Compound, Space group, System, Theory, Remark, d_avg (In site to first-shell neighbours) [angstrom]
In8Bi2AsP3, #6, -, r2SCAN, -, 2.908
Ca3MgIn16, #6, -, PBEsol, -, 3.085
In6N3As2Sb, Cm, -, r2SCAN, -, 2.238
In4NP2Sb, #6, -, r2SCAN, -, 2.427
Cs2In3I2Br3, #12, -, HSE06, -, 3.398
In3AlN2As2, #6, keeping the Ga3AlN2As2 lattice, r2SCAN, doubtful: a label or description may not fit the structure that was computed, 2.234
In6S2Se2Te5, #12, -, r2SCAN+D3(BJ), -, 2.887
GaIn3N2Sb2, #6, -, rev-vdW-DF2, -, 2.213
AuIn4P2, C2/m, -, r2SCAN, -, 2.787
CoIn2Si2, #12, -, r2SCAN, -, 3.016
CaIn2SiO6, Cc, -, HSE06, -, 2.124